compound; symmetry; method; result
MnPdBr6; C2/m, No. 12; r2SCAN+U+rVV10; largest spin moment within a sphere 4.44 μB
MgTiIrPt; F-43m, No. 216; r²SCAN; "interband ε2 (0.5 eV) 77; interband ε2 (0.75 eV) 46; interband ε2 (1 eV) 20; interband ε2 (1.25 eV) 17; interband ε2 (1.5 eV) 16; interband ε2 (2 eV) 16"